1. Li₂AgAsS₄(100) surface (space group No. 121), 13.9 Å thick layer: HSE06 hybrid DFT computed band gap 2.17 eV
2. Fr₃KBr₂Cl₂ (space group No. 65): PET-MAD-S 1.6+D3(BJ) (machine-learned potential) highest Γ-point phonon frequency of the simulation cell 112.6 1/cm, Fr₃KBr₄–Fr₃KCl₄ mixing energy (Cmmm endmembers as reference) -0.621 meV per atom
3. Ta2WVS8 (space group Imm2): PBEsol+DMFT largest local d moment surviving at long times in the paramagnet 0.336 Bohr magnetons, highest instantaneous on-site magnetic moment of the d electrons 1.814 Bohr magnetons
4. Zr₂TiAl₃ (space group No. 194): PET-MAD-S 1.6 (machine-learned potential) lowest zone-center optical phonon frequency (negative if imaginary) 106.8 1/cm
5. Rh₃Co₇(110) surface (space group No. 38), 7.8 Å thick layer: GAM magnetization M 1.59 μ_B/atom
6. BaInSb (space group No. 62): HSE06 hybrid DFT (remark: doubtful: it includes the strain energy of another functional's geometry) formation enthalpy -0.85 eV per atom
7. PdIn₂ (space group No. 140), neutral Nᵢ defect, in the indium-rich limit, using a cell of 24 atoms: PET-MAD-S 1.6 (machine-learned potential) ΔEf 0.94 eV
8. Sn2Se3Te (space group Pm), sheet, 1 layer: HSE06+D3 computed band gap 0.62 eV
9. L12 PtNi3 (space group Pm-3m), Be substituting for Ni, 1 in 24: r2SCAN meta-GGA density of electronic states g(E) within roughly 0.4 eV on either side of the Fermi level 1.085 states/eV per atom, spin polarization near EF -69.85 %, net spin magnetic moment per cell 21.27 Bohr magnetons, largest local spin magnetic moment μ_spin 0.943 Bohr magnetons
10. MgCu₂In (space group No. 194), neutral Mg_In defect, 32-atom supercell, elemental reference states: OFR2 (remark: doubtful: it includes the strain energy of another functional's geometry) ΔEf 0.22 eV
11. Bi2Sb2S3Te3, neutral S vacancy (next to 1 Bi and 2 Sb) in a sheet, 20-atom cell: optB88-vdW E_vac − E_CBM 4.52 eV
12. ZrAgAl, film with its surfaces parallel to the (001) planes, thickness t ≈ 11 Å (ordered-cell indices), Au substitution at the outermost Ag sites: HISS+SOC computed band gap 0.00 eV
13. MgSc₃O (space group No. 221), neutral V_Sc defect, 40-atom supercell, elemental reference states: r2SCAN meta-GGA ΔEf 1.66 eV
14. Cr₂Al₃(110) surface (space group No. 213), 9.1 Å thick layer: HSE12s density of electronic states g(E) within roughly 0.2 eV on either side of the Fermi level 0.407 states/eV per atom
15. W2Mo3S2Se8 (space group Cm), sheet, 1 layer: r2SCAN+D3(BJ) cleavage energy Ecl 0.45 J/m2
16. LaScO3 (space group P-6m2), (11-20) surface, 8.9 Å film: DFT (PBEsol) ionization energy 4.69 eV